Calculated properties

zincblende ZnS (F-43m, #216), V_S–V_S center, charge +2, atom: Zn with 2 S at 2.41 to 2.50 Å and 2 Zn at 2.69 to 2.75 Å, part of the defect by HSE06 ΔSCF on r2SCAN geometries (remark: such values missed their lab check, which had only other elements) -> binding-energy shift of the Zn 2p photoemission peak from its position in the defect-free material 1.05 eV
N adatom on adsorbate-free, siloxane-terminated α-quartz SiO2(0001), single-adatom limit by r2SCAN+rVV10 (remark: not checked against measurements; one such structure, met by chance) -> adsorption energy referenced to the free atom, for the incorporated or reconstructed state -0.168 eV
(111)B-oriented InAs with a clean 2×2 surface, neutral Si atom on In's site, 1.92 nm² cell by r2SCAN+rVV10 -> mean distance from Si in the second atomic layer to its bonded host neighbours 2.38 Å, mean Si-host bond length, fourth atomic layer 2.41 Å, average Si–host bond length for Si in the sixth atomic layer 2.40 Å
HfF4(100) with one added HfF4 unit, reaction Hf* + 4 F* + CH3OH(g) → HfF3(OCH3)(g) + HF(g) at the added Hf atom (originally bonded to 6 F), 1.52 nm² cell by HSE06-D3(BJ)//r2SCAN+rVV10 (remark: r2SCAN+rVV10 missed its lab check on which materials etch) -> energy change of the overall reaction per etched atom 2.01 eV
HCHO adsorbed on Al-terminated NiAl(100) by r2SCAN+rVV10//rev-vdW-DF2 (remark: the same calculation in rev-vdW-DF2 missed its lab check on binding energies) -> harmonic free energy of adsorption at 10 Pa and 200 °C -1.64 eV, harmonic free energy of adsorption at 10 Pa and 300 °C -1.38 eV, harmonic free energy of adsorption at 10 Pa and 400 °C -1.12 eV
a bilayer of MoSiGeN4 (N-Si-N-Mo-N-Ge-N from the bottom) on MoSiGeN4 (N-Ge-N-Mo-N-Si-N from the bottom) midway between AbBcBbA BaAcAaB and AbBcBbA CbBaBbC stacking, sites lettered from the bottom, anions in capitals by optB86b-vdW (remark: not checked against measurements) -> E − E(AbBcBbA BaAcAaB) 39.16 meV per unit cell, d_int (distance between the layers' facing atomic planes) 3.080 Å
tetragonal P42/nmc HfO2 with Sr and W substituting 3.12% and 3.12% of the cations, respectively, stress-free, one quasi-random Hf30SrWO64 cell by r2SCAN+rVV10 (remark: not checked against measurements; the tetragonal cell is distorted, and is tetragonal only on average) -> BH 186 GPa, arithmetic mean of the Voigt and Reuss shear moduli 64 GPa
otherwise H-terminated Si(110), band of the Si-H stretch of SiH bonded to Ge and two Si (one mode per cell) beside the reacting site before the step Si2H6(g) → Si2H5* + H* (at two bonded surface atoms (bare Ge and bare Ge)), 1.3 nm² cell by PBEsol (remark: not checked against measurements; rough, from few k-points) -> in-plane IR intensity per cell (x + y) 60 km/mol
hydroxylated (-111) surface of monoclinic HfO2 with 2.3 terminal and 2.3 bridging OH groups per nm², N atom (in C4H12N2Sb; bonded to 2 C and Sb, and to Hf of the surface; one of 2 alike) of the adsorbed product of the step O-H* + Sb(NMe2)3 → O-Sb(NMe2)2* + HNMe2, coverage 0.76 per nm² by r2SCAN+rVV10 (remark: the product may have lower forms) -> shortest N–C bond length 1.48 Å, largest bonded N–C distance 1.49 Å, internuclear distance of the nitrogen-antimony bond 2.16 Å, interatomic distance of the N-Hf bond (adsorbate to substrate) 2.44 Å, height z (z = 0 at the top heavy atom of the adsorbate-free surface) 0.6 Å
amorphous In-Ga-Zn oxide (In:Ga:Zn = 5:1:6), nearest metal to an H on metal at an O vacancy holding one H (charge -1; with two electrons trapped on metals) by r2SCAN ΔSCF (remark: not checked against measurements; a learned potential made the glass; without the cell's charged background, about 0.2 eV higher per unit of positive charge; most sites may ionize in a larger cell; some sites aren't minima in HSE06; some sites include a lasting rearrangement of the glass; most sites are probably less stable than at charge +1) -> avg. ΔBE(Zn 2p) (13 Zn sites, vs. mean Zn BE of the defect-free film) 0.18 eV, minimum Zn 2p core-level binding-energy shift over 13 Zn sites (relative to the Zn mean in the defect-free film) -0.16 eV, Zn 2p core-level shift (CLS) from the mean Zn 2p BE of the defect-free film, maximum across the 13 sites that are Zn 0.49 eV
polar o-Hf0.5Zr0.5O2 co-doped with cation-site La (12.5%) and anion-site F (6.25%), stress-free, one quasi-random Hf14Zr14La4O60F4 cell, single domain, axis 1 the long one and 3 along the polarization as counted from fluorite by LDA (remark: not checked against measurements) -> C44 81 GPa, C55 78 GPa, C66 100 GPa
niobium nitride NbN (P-6m2, #187), vacancy-assisted platinum migration, on Nb's site, paired with a vacancy of Nb by r2SCAN -> Bader charge on Pt at the saddle point -0.10 e, Pt magnetic moment at the saddle point 0 μB, defect relaxation volume in the saddle-point configuration 0.2 Å^3, shortest Pt-N interatomic distance at the saddle point 2.24 Å, shortest Pt-Nb interatomic distance at the saddle point 2.66 Å
3C-GaP, V_P–Zn_Ga center, charge +1, spin 1/2, about C3v symmetry, nucleus: P with 4 Ga at 2.32 to 2.39 Å, 2.32 Å from the atom with the most spin, mean of 6 alike by r2SCAN on HSE06 geometries (remark: this charge is never the stable one; the isotropic part lacks core polarization) -> isotropic hfcc a(³¹P) 8.82 MHz, ³¹P dipolar HFC A_dip (A∥ = A_iso + 2A_dip) 3.76 MHz
w-AlN, Ru_Al defect, charge +2, spin 1/2, about Cs symmetry, nucleus: Ru with 4 N at 1.86 to 1.96 Å, part of the defect and with the most spin by DD-PBE0 on HSE06 geometries (remark: transition-metal guests' couplings missed their lab check; the orbital term is left out, and may be large) -> ¹⁰¹Ru isotropic hyperfine constant 58.5 MHz, axial component b of the ¹⁰¹Ru hyperfine tensor (A∥ = A_iso + 2b) -29.8 MHz
uncovered (110) surface of SnO2 with the rutile structure, ordered monolayer of the phosphonic acid C12H24F3O3P (R-PO(OH)2 → RPO3H* + H*, R = 12,12,12-trifluorododecyl, H* on a surface anion) by rev-vdW-DF2 (remark: this kind of calculation missed its lab check; sensitive to the slab's thickness; at one density or more, not every molecule is bonded to the surface; at one density or more, a proton has passed between the heads, so the equation gives their average form; at one density or more, protons moved, so the layer isn't quite the equation's product) -> SAM packing density with the lowest energy per adsorbate (2.33 vs 3.11 vs 4.66) 2.33 molecules/nm²
the gas-phase dissociation Pt(MeCp)HMe2 → Pt(MeCp)HMe + CH3 by ωB97M-V//ωB97X-D3(BJ) (remark: not checked against measurements) -> bond dissociation energy D_0 2.33 eV